Simulation summary

formula & space group & functional & remark & result & experimental value \\
\hline
AlPtMo & F-43m & r²SCAN & the magnetic order is undecided & largest atom-resolved magnetic moment 0.80 Bohr magnetons; magnetization 0.21 T; abs(P(E$_{F}$)) 86 %; lowest energy among non-FM spin configurations, referenced to FM 3 meV per magnetic atom & - \\
Fe$_{2}$HoBaO$_{5}$ & P4/mmm & r²SCAN & 4f moments left out & largest atom-resolved magnetic moment 3.54 Bohr magnetons; magnetization 0.00 T; lowest energy among non-FM spin configurations, referenced to FM -183 meV per magnetic atom & - \\
Ga$_{3}$Mo & I4/mmm & r²SCAN & - & largest atom-resolved magnetic moment 0.80 Bohr magnetons; magnetization 0.00 T; abs(P(E$_{F}$)) 0.0 %; lowest energy among non-FM spin configurations, referenced to FM -8 meV per magnetic atom & - \\
Pb$_{3}$La$_{5}$C & P6$_{3}$/mcm & r²SCAN & - & largest atom-resolved magnetic moment 0.14 Bohr magnetons; magnetization 0.05 T; abs(P(E$_{F}$)) 41 % & - \\
ScU$_{2}$B$_{6}$C$_{3}$ & P6/mmm & r²SCAN & - & largest atom-resolved magnetic moment 1.56 Bohr magnetons; magnetization 0.00 T; abs(P(E$_{F}$)) 0.0 %; lowest energy among non-FM spin configurations, referenced to FM -33 meV per magnetic atom & - \\
MgScGe & Pnma & r²SCAN & - & largest atom-resolved magnetic moment 0.21 Bohr magnetons; magnetization 0.09 T; abs(P(E$_{F}$)) 11 %; lowest energy among non-FM spin configurations, referenced to FM 6 meV per magnetic atom & - \\
lithium tetrafluoronickelate(II) & Imma & r²SCAN+U & - & largest atom-resolved magnetic moment 1.74 Bohr magnetons; magnetization 0.00 T; lowest energy among non-FM spin configurations, referenced to FM -1 meV per magnetic atom & - \\
IrRh$_{2}$CoS$_{6}$ & R-3 & r²SCAN & - & largest atom-resolved magnetic moment 2.16 Bohr magnetons; magnetization 0.00 T; abs(P(E$_{F}$)) 0.0 %; lowest energy among non-FM spin configurations, referenced to FM -24 meV per magnetic atom & - \\
skutterudite EuRu$_4$P$_{12}$ & - & r²SCAN & - & largest atom-resolved magnetic moment 6.65 Bohr magnetons; magnetization 0.30 T; abs(P(E$_{F}$)) 50 %; lowest energy among non-FM spin configurations, referenced to FM 7 meV per magnetic atom & saturation moment per atom 0.35 μB (filled skutterudite, single crystal, 2 K, near saturation at 0.3 T) \\
Mn$_{2}$SbI & R-3m & r²SCAN+rVV10 & - & largest atom-resolved magnetic moment 4.30 Bohr magnetons; magnetization 0.00 T; lowest energy among non-FM spin configurations, referenced to FM -101 meV per magnetic atom & - \\
FeUB$_{2}$ & Pnma & r²SCAN & - & largest atom-resolved magnetic moment 1.53 Bohr magnetons; magnetization 0.38 T; abs(P(E$_{F}$)) 46 % & - \\
CoUC$_{2}$ & P4/nmm & r²SCAN & - & largest atom-resolved magnetic moment 1.01 Bohr magnetons; magnetization 0.00 T; abs(P(E$_{F}$)) 0.0 %; lowest energy among non-FM spin configurations, referenced to FM -39 meV per magnetic atom & - \\
SrCu2O3 & Pmmm & r²SCAN & - & largest atom-resolved magnetic moment 0.54 Bohr magnetons; magnetization 0.00 T; abs(P(E$_{F}$)) 0.0 %; lowest energy among non-FM spin configurations, referenced to FM -50 meV per magnetic atom & - \\
Hg$_{4}$YNa$_{3}$ & Im-3m & r²SCAN & the magnetic order is undecided & largest atom-resolved magnetic moment 0.25 Bohr magnetons; magnetization 0.00 T; abs(P(E$_{F}$)) 0.0 % & - \\
BaHoNi2O6 & P4/mmm & r²SCAN & 4f moments left out & largest atom-resolved magnetic moment 0.70 Bohr magnetons; magnetization 0.11 T; abs(P(E$_{F}$)) 96 %; lowest energy among non-FM spin configurations, referenced to FM 30 meV per magnetic atom & - \\
CoSr$_{2}$SbO$_{6}$ & I4/mmm & r²SCAN+U & - & largest atom-resolved magnetic moment 2.98 Bohr magnetons; magnetization 0.00 T; lowest energy among non-FM spin configurations, referenced to FM -68 meV per magnetic atom & - \\